Computed values

According to rev-vdW-DF2, P atom adsorbed on the Si-terminated Mo5Si3(110) surface has a minimum adsorbate–surface P–Si distance of 2.32 Å and a minimum adsorbate–surface P–Mo distance of 2.42 Å.